First-principles data

DFT-r2SCAN run on GeSiTi(0 1 0) surface (Imm2, no. 44), film 8.7 angstroms in thickness finished: WF = 4.3 eV
DFT-PBEsol run on AsGa₃PSb (P3m1, no. 156), Sn substitutional on Ga (next to 1 P and 3 Sb), x_Sn = 16.7% finished: unit-cell edge length a = 4.077 Å, lattice parameter c = 10.32 Å, doped-site bond distance d_avg, averaged over the 4 nearest neighbours = 2.747 Å, relative change in volume per atom = 4.598 %
TPSS run on GaInN₃Sc (Imm2, no. 44), neutral vacancy on the Ga sublattice, biaxial ε_∥ = -2.4% on (001) ≡ {001}_tet, 30 atoms/cell finished: net μ_spin per cell = 3 μ_B, highest spin magnetic moment among all atomic sites = 0.509 μ_B
DFT-PBEsol run on Cd₃Hg₃S₂Se₄ (P3m1, no. 156), neutral vacancy on the Hg sublattice (site 2 of 3), 36-site supercell (remark: doubtful) finished: net μ_spin per cell = 0.418 μ_B, highest spin magnetic moment among all atomic sites = 0.051 μ_B